PtV3Zr2 in P6_3/mmc, (10-10) surface, 13.2 Å thick layer; MACE-MPA-0 (machine-learned potential); surface energy: 1.92 J/m²
YbAl2Ge2 in P-3m1, (0001) surface, 20.2 Å film; WC (remark: doubtful: it includes the strain energy of another functional's geometry); surface energy: 0.95 J/m²